Calculated properties

## zinc(II) oxide, Sb$_{Zn}$ defect, charge +2, 1 unpaired electron, no free-carrier scattering, 1e20 defects/cm³
HSE06 (partly with r²SCAN force constants) + T-matrix and Boltzmann transport results
remark: the same calculation in r2SCAN missed its lab check on dopants that give free carriers; the defect's scattering is probably a little low; leaves out scattering by the defect's spin or reorientation
phonon thermal conductivity normal to the c-axis at 300 K: 20.0 W/(m K)
lattice thermal conductivity along the c axis at 300 K: 20.5 W/(m K)

## adsorbate-free hexagonal La$_2$O$_3$(0001), band of the La-O stretch of O bonded to Hf and two La (mixed with the Hf-Cl stretch of Cl bonded to Hf; one mode per cell) at the reacting site after the step HfCl4 → HfCl3* + Cl*, 1.2 nm² cell
r²SCAN+rVV10 results
remark: not checked against measurements; other bonds also changed, which the equation doesn't show; the product may have lower forms; less sure, as it couples to atoms that were held
integrated IR absorption intensity per cell, polarised along the surface normal: 0.0 km/mol

## amorphous In-Ga mixed oxide with a molar In-to-Ga ratio of 1:1, Ga atom (bonded to 5 O; 3.04 Å from the defect) at interstitial H (charge +1; as a hydroxyl; nearest metals Ga at 2.4 Å, In at 2.6 Å, In at 2.6 Å, In at 2.7 Å and In at 2.9 Å)
HSE06 on r²SCAN geometries results
remark: such values missed their lab check; a learned potential made the glass
gallium-71 quadrupolar coupling C_Q: -15.6 MHz

## bare buckled-dimer Ge(100)-p(2×2) surface, band of the skeletal bend at N bonded to two C, Ge and Hf (mixed with the skeletal bend at Ge bonded to three Ge and N; skeletal bend at CH2 bonded to C and N; the 3rd highest in wavenumber of 3 such; one mode per cell) at the reacting site after the step Hf(NEtMe)4 → Hf(NEtMe)3* + NEtMe*, 1.3 nm² cell
rev-vdW-DF2 results
remark: not checked against measurements; the product may have lower forms
integrated IR absorption intensity per cell, polarised along the surface normal: 0.1 km/mol

## clean GaN(10$\bar{1}$0) surface, C atom (bonded to 3 H and C; one of 3 alike) of intact adsorbed AlEt3, coverage 1.01 per nm²
HSE06 ΔSCF on r²SCAN+rVV10 geometries results
remark: not checked against measurements; at best metastable, as a reacted form is lower
shift in carbon 1s binding energy from that of carbon bonded to 3 H and one C in the gas-phase AlEt3 monomer: -0.46 eV

## Br-Si(100)(2×1) with one Si-Br bond on each dimer atom, one impact of a neutral 25 eV Cl atom, incident along the normal, aimed at a point 0.1 Å from the highest Si atom, on a line that passes 0.77 Å from Br 2.1 Å above the top and 0.10 Å from Si at the top, slab at 0 K, depths below the host's highest atom, negative above it
r²SCAN molecular dynamics results
remark: one trajectory, not a mean
projectile depth position (t = 31.7 fs): -3.01 Å
projectile depth position (t = 40.2 fs): -2.90 Å
projectile depth position (t = 66.3 fs): -3.24 Å
projectile depth position (t = 96 fs): -4.21 Å
projectile depth position (t = 110.3 fs): -4.71 Å
projectile depth position (t = 139.1 fs): -5.69 Å

## bare rutile TiO$_2$(110), ordered monolayer of the sulfonic acid C6H6O3S (R-SO3H → RSO3* + H*, R = phenyl, H* on a surface anion), 2.61 molecules per nm², 1 per cell
rev-vdW-DF2 results
remark: this kind of calculation missed its lab check; sensitive to the slab's thickness
d$_{SAM}$ (top uncoated-surface atom to top adsorbate atom, excl. H): 4.4 Å

## O-doped Σ9 (114)[1$\bar{1}$0] symmetric tilt grain boundary in bcc W, 1.17 solute atoms per nm²
DFT-r2SCAN results
remark: this method missed its lab check
strongest-binding-site segregation energy, relative to the most stable site in bulk W (negative if bound): -3.14 eV

## gaseous ZnFBr, name: bromofluorozinc
binary-encounter-Bethe (BEB) theory on G0W0 levels//ωB97X-D3(BJ) results
remark: not checked against measurements
rate coefficient for ionization by electron impact (Maxwell–Boltzmann distribution, k_BT_e = 2 eV): 1.3e-16 m³/s
rate coefficient for ionization by electron impact (Maxwell–Boltzmann distribution, k_BT_e = 3 eV): 1.3e-15 m³/s
rate coefficient for ionization by electron impact (Maxwell–Boltzmann distribution, k_BT_e = 5 eV): 9.4e-15 m³/s
rate coefficient for ionization by electron impact (Maxwell–Boltzmann distribution, k_BT_e = 10 eV): 5.1e-14 m³/s

## H interstitial defect in a low-density amorphous InGaZnO$_4$ network (5.24 g cm⁻³), 168-atom sample no. 8
r²SCAN + transition-state theory results
remark: a learned potential made the glass; the activation energy is too high, to judge by measurements
lg(D / cm² s⁻¹) at 100 °C for q = +1: -18.4
lg(D / cm² s⁻¹) at 200 °C for q = +1: -15.1
lg(D / cm² s⁻¹) at 300 °C for q = +1: -13.0
lg(D / cm² s⁻¹) at 400 °C for q = +1: -11.5

## amorphous SnO2, reaction Sn-O + CH3OH → Sn-OCH3 + H-O of one molecule with one Sn-O bond, at one 1.92 Å bond picked for a low transition state, with the attacked Sn bonded to 6 O, and the leaving O to 2 Sn at an angle of 140° to the bond, before the molecule comes
r²SCAN+rVV10 results
remark: a learned potential made the glass
Bader effective charge of the Sn being attacked: 2.54 e
Bader charge on the leaving O atom: -1.24 e

## SiO$_2$/4H-SiC structure (polar faces) after nitridation, added F atom (bonded to 1 C at 1.43 Å; 0.5 Å into the amorphous SiO2 from the interface at the C face (000-1) of 4H-SiC) at a C dangling bond (backed by three Si) with added F (charge 0; 0.2 Å into the 4H-SiC from the interface at the C face (000-1) of 4H-SiC) in a stack
PBEsol ΔSCF on HSE06 geometries results
remark: atoms' shifts narrowly missed their lab check; one small model of the interface
F 1s XPS peak position in binding energy (4H-SiC VBM at zero, calibrated to one measured peak): 685.00 eV

## hydroxylated monoclinic HfO2(-111), with 2.3 terminal OH and 2.3 bridging OH per nm², C atom (in C16H41HfN4; bonded to 3 H and C; one of 8 alike) of reacted Hf(NEt2)4 (turned into C16H41HfN4 (with H from the slab, on O)), coverage 0.57 per nm²
PBEsol ΔSCF on r²SCAN+rVV10 geometries results
remark: not checked against measurements; other products may be lower
core-level C 1s binding-energy shift (relative to C bonded to 3 H and C in gaseous Hf(NEt2)4): -0.66 eV

## sigma-5 (310)[001] symmetric tilt grain boundary in fcc Cu with Fe impurity, one solute atom per 0.81 nm²
DFT-r2SCAN results
remark: not checked against measurements
E(solute at its as-cleaved free-surface site) − E(solute on a substitutional site in bulk Cu): 0.17 eV

## tetragonal germanium oxide, (Sb$_{Ge}$–Si$_{Ge}$) defect complex, charge +1, atom: Si with 6 O at 1.76 to 1.85 Å, part of the defect
PBEsol ΔSCF on r²SCAN geometries results
remark: such values missed their lab check; the frozen core may make Si's shifts 10 to 20% too large
Si 2p core-level binding energy shift relative to substitutional Si on the Ge site in charge state 0: 0.37 eV

## β-ZrF$_4$ ($\bar{1}$11) surface, ligand transfer F* + AlCl2(CH3) → Cl* + AlFCl(CH3), which hands Cl to a top Zr atom (originally bonded to 6 F), 1.80 nm² cell
rev-vdW-DF2//r²SCAN+rVV10 results
remark: r2SCAN+rVV10 missed its lab check on barriers; a higher saddle may lie on the way
energy barrier from the adsorbed state: 0.58 eV
energy of the TS referenced to the separated reactants: -0.74 eV
activation energy of the reverse reaction, measured from the adsorbed products: 0.34 eV
overall activation barrier including product desorption (maximum energy increase from any state to a subsequent one): 1.35 eV

## amorphous SiO$_2$ with a free OH density of 1.4 nm⁻², etch step (*O)3Si(OH) + HF(g) + NH3(g) → (*O)2SiF(OH) + *OH + NH3(g) (HF breaking the Si-O back bond, with NH3 as the proton's relay), at the Si that starts bonded to O at 1.62, O at 1.63, O at 1.65 and O at 1.66 Å, whose 1.66 Å bond breaks, 1.45 nm² cell
r²SCAN+rVV10 results
remark: one patch of a glass that a learned potential made; one site of one small amorphous model; the saddle covers only a later part of the step; the saddle may be that of another motion; the surface is metastable, as it has a lower form
dipole change Δμ per cell along the outward surface normal (TS minus starting surface): 0.42 e Å

## gaseous Ru(acac)2(cod), name: bis(acetylacetonato)(1,5-cyclooctadiene)ruthenium
ωB97X-D3(BJ) results
Ru Hirshfeld charge: 0.49 e
Hirshfeld charge on each acetylacetonato ligand: -0.22 e
ligand charge (Hirshfeld), 1,5-cod: -0.07 e

## reaction Ni(EtCp)* → Ni(cyclo[C(CHCH3)CHCHCHCH])* + H* on Ni(111)
harmonic transition-state theory on RPBE//rev-vdW-DF2 results
remark: an adsorbate's ring lies on the surface, and has nearly left its metal
common logarithm of the rate constant of the back reaction in s⁻¹ per site, at 300 °C and unit coverages: 11.4

## Hf(NH$_2$)I$_3$*-to-Hf(HI)(NH)I$_2$* step over the Hf/N-terminated HfN(100) facet
rev-vdW-DF2 results
stretched N-H bond length in the TS geometry (bond breaking): 2.46 Å
r(I···H) of the newly forming bond in the transition structure: 1.65 Å
abs(ν$_{imag}$) at the TS, rigid slab: 350 cm⁻¹
q$_{Bader}$(ads) at the TS: -0.74 e
zero-point vibrational energy correction to the forward reaction barrier: -0.20 eV

## Si–Ge bond oxidation in SiF$_3$-Ge(SiH$_3$)$_3$ (SiGe model cluster) by aqueous HO$_2$⁻, 3 further explicit waters, etchant at 1 mol/L, multistep oxidation
ωB97M-V/SMD//B3LYP-D4 results
remark: this method missed its lab check; the change with temperature is unreliable; ωB97M-V's barriers for Ge and SiGe are far above those from measured etch rates
activation free energy at 80 °C (largest rise from the reactants or any earlier minimum): 39.4 kJ/mol
log₁₀(k$_{TST}$/s⁻¹) per bond (80 °C, [etchant] = 1 M): 7.0

## addition channel of the gas-phase WOF$_4$ + HBr reaction leading to W(OH)BrF$_4$
ωB97M-V//ωB97X-D3(BJ) results
remark: not checked against measurements
activation enthalpy at 298 K relative to the separated reactants on the singlet surface: 86.3 kJ/mol

## reaction Al(CH3)* → Al* + CH3* on Al-terminated Al3Ti(110) precovered with 10.7 C per nm², 1.4 nm² cell
RPBE//rev-vdW-DF2 results
remark: the layer has a lower arrangement that the search missed; the saddle has no imaginary mode on a rigid slab; the surface itself rearranges; may include a further rebuilding of the surface
TS energy shift, covered minus clean surface, gas-referenced: -1.69 eV

## cobalt metal (P6$_3$/mmc), [$\bar{1}$2$\bar{1}$0] step (for a miscut toward (0001)) on the (10$\bar{1}$1) surface, unreconstructed, terrace ending in a close pair of planes, one layer high, from the vicinal (30-34) surface with terraces 14.5 Å wide, lowest-energy edge termination in PBEsol, whose least coordinated atom is Co with 7 neighbours, for the Co atom with 11 neighbours within 2.92 Å
DFT-PBEsol results
outward relaxation perpendicular to the vicinal surface relative to the bulk-terminated position: 0.05 Å
average change from bulk in the lengths of bonds to neighboring atoms: -0.2 %
occupied d-band center relative to the Fermi level: -2.12 eV
atomic magnetic moment: 1.56 Bohr magnetons

## SiH$_3$CH$_3$(ads) on Si-terminated t-MoSi$_2$(112) (Mo precoverage = 19.4 nm⁻²), 1.24 nm² cell
RPBE//rev-vdW-DF2 results
remark: the same calculation in rev-vdW-DF2 missed its lab check on clean surfaces; an adsorbed state may be short-lived; it may split as it lands
surface binding energy of the adsorbate, E$_b$ (negative if bound): -1.49 eV

## adsorbate-free Mo (110) facet, C atom (bonded to H, 2 C and Ru, and to Mo of the surface) of intact adsorbed (2,4-dimethylpentadienyl)(ethylcyclopentadienyl)ruthenium, coverage 0.89 per nm²
PBEsol ΔSCF on r²SCAN+rVV10 geometries results
remark: its lab check passed, but had no case like this; partly dissociated, with a bond stretched by over 18%
C 1s core-level binding energy relative to E$_F$ (calibrated against one experimental peak): 284.89 eV

## bare Ru(0001), band of the antisymmetric deformation of CH3 bonded to Al and Ru (2 modes per cell) at the reacting site after the step AlMe3 → AlMe2* + Me*, 1.0 nm² cell
r²SCAN+rVV10 results
remark: such values missed their lab check in r2SCAN+rVV10; the product may have lower forms
lowest harmonic frequency in the band: 1397 cm⁻¹
ω$_{harm}$ (highest mode of the band): 1415 cm⁻¹

## pristine ZrN(100), ordered monolayer of the phosphonic acid C18H39O3P (R-PO(OH)2 → RPO3H* + ½ H2, R = octadecyl), 3.82 molecules per nm², 2 per cell
optB88-vdW on rev-vdW-DF2 geometries results
remark: this kind of calculation missed its lab check; such changes were mostly too negative; noisy by about 0.05 eV
coating-induced work function change: 0.29 eV

## molybdenum(IV) sulfide (P6$_3$/mmc), 2H polytype, in tension along [0001], other stresses relaxed
r²SCAN+rVV10 results
volumetric strain at a tensile strain of 11.3%: 11.0 %
volumetric strain at a tensile strain of 11.9%: 11.6 %
volumetric strain at a tensile strain of 12.5%: 12.2 %
volumetric strain at a tensile strain of 13.1%: 12.8 %
volumetric strain at a tensile strain of 13.8%: 13.4 %
volumetric strain at a tensile strain of 15%: 14.7 %

## 4H-SiC(0001) with 1 ML of OH atop the surface Si atoms, band of the Si-O stretch of OH bonded to Si (mixed with the rock of CH3 bonded to Si; 2 modes per cell) at the reacting site after the step O-H* + SiMe3(NMe2) → O-SiMe3* + HNMe2, 1.0 nm² cell
DFT-PBEsol results
remark: not checked against measurements; an idealized termination; the product may have lower forms; rough, from few k-points
per-cell infrared absorption intensity summed over x and y in the surface plane: 190 km/mol

## excess Sr atom in a SiC:H dielectric with 42% H, mean over cells' lowest sites
DD-PBE0 on r²SCAN geometries results
remark: not checked against measurements; the glass is a bond-switching model; a charge between them is left out, as it didn't stay on the guest
E(2+/0) - E$_{VBM}$: 1.75 eV

## pristine Si$_{0.5}$Ge$_{0.5}$(100) with buckled dimers in a p(2×2) arrangement, surface Si atom (bonded to Si and 2 Ge, and to N of the adsorbate; 0.4 Å below the adsorbate-free surface's top heavy atom) beside intact adsorbed SiMe2(NMe2)2, coverage 0.82 per nm²
r²SCAN ΔSCF on r²SCAN+rVV10 geometries results
remark: its lab check passed, but had no case like this; one random arrangement of the alloy; at best metastable, as a reacted form is lower
Si 2p3/2 core-level binding energy (CLBE, from the surface's pre-adsorption vacuum level, aligned to one measured peak): 104.88 eV
Si 2p3/2 core-level shift with respect to the substrate line: 0.68 eV
initial-state component of the Si 2p3/2 binding energy shift with respect to the substrate line: 0.58 eV
final-state (screening) contribution to the Si 2p3/2 binding energy shift from the substrate line: 0.10 eV